DFT results

1. Ba2ZrNbO6 (Fm-3m): SevenNet-l3i5 (machine-learned potential) softest optical mode frequency at q = 0 (negative if unstable) 90.04 cm-1